Computed values

1. Au4MnY in No. 123: r2SCAN states at the Fermi level per eV per atom of its element (Y 4d) 0.46, states at the Fermi level per eV per atom of its element (Mn 3d) 0.23, states at the Fermi level per eV per atom of its element (Au 5d) 0.037
2. VPbO3Cl in No. 62: r2SCAN+rVV10 shifted to the HSE06 gap onset of direct absorption at 1 per μm 3.34 eV, theoretical onset above band gap 0.16 eV, onset of direct absorption at 10 per μm 3.44 eV, direct absorption at 589 nm 0.00 per μm, efficiency of an ideal solar cell 0.5 μm thick by direct absorption 2.0 %
3. MgNa2I2Br2 in No. 65: HSE06 theoretical band gap 4.77 eV
4. BaI2·2H2O in No. 15: r2SCAN shifted to the HSE06 gap refractive index at 589 nm (along c) 1.91, refractive index at 589 nm (along b) 1.93, refractive index at 589 nm (perpendicular to the bc plane) 1.95
5. Mg3CaGe2 in No. 12: r2SCAN states at the Fermi level 0.26 per eV per atom
6. K4PaPu3O12 in Im-3m: r2SCAN+U volume 15.8 Å³ per atom
7. KMgH3 in Pm-3m: r2SCAN distance to the next valence band 1.94 eV
8. Rh5IrIn6 in P2/m: r2SCAN formation energy -0.46 eV per atom